Calculated properties

* Al2NP [P3m1, trigonal]: DFT-PBEsol ΔE_f -0.71 eV/atom
* SnHfS4 [P-3m1, trigonal]: DFT-HSE06 calculated bandgap energy 1.73 eV
* AlPtRhFe [Pmmm, orthorhombic]: DFT-PBEsol N(E) within ~0.2 eV of E_F 0.821 states/eV per atom, Fermi velocity averaged over the Fermi surface 2.834 10⁵ m/s, electron spin polarization in an energy window around E_F -69.62 %, largest local spin magnetic moment μ_spin 2.989 Bohr magnetons
* GeSi5 [Pmma], -0.8% uniaxial strain along [010]: HSE06@PBE (remark: doubtful: the k-points may have missed a band edge, or a crossing of bands) calculated bandgap energy 1.11 eV